First-principles data

hybrid DFT (HSE06) run on Br6K2Ru [C2/m], (110) face, 11.7 Å slab finished: ionization potential = 6.8 eV
hybrid DFT (HSE06) run on ordered Ba0.5Ca0.5AgAs [P-3m1], Zn_Ag, site fraction 1/8 finished: calculated width of the largest electronic gap close to EF = 0.272 eV, calculated HOMO-LUMO gap = 0.000 eV
DFT (r2SCAN) run on LaHfAu2Ga2 [Amm2], neutral Au vacancy, 24-atom cell (remark: doubtful: the average over energy may be far from the value at the Fermi level itself, and can even change the other way) finished: mean density of states in a window of roughly ±0.4 eV centred on EF = 0.614 states/eV per atom
r²SCAN+rVV10 run on stannous sulfide [Cmc2_1], nanosheet, 5 monolayers finished: average nearest-neighbor distance = 2.599 Å, separation of the outermost nuclei along the surface normal = 25.89 Å, average layer spacing d_avg = 5.736 Å
r²SCAN+D3(BJ) run on GeP [P-3m1], sheet, 1 layer finished: conduction band minimum below the vacuum level = 4.4 eV
HISS run on Pd2Y3 [P4/mbm], (100) face, 11.5 Å slab finished: calculated band gap = 0.0 eV
r²SCAN+rVV10 run on CrMgS4Sc [Imma] finished: maximum spin magnetic moment on a single atom = 2.895 μ_B
DFT (PBEsol) run on In3S2Se2 [C2/m], (001) face, 13.3 Å slab finished: vacuum work function = 4.6 eV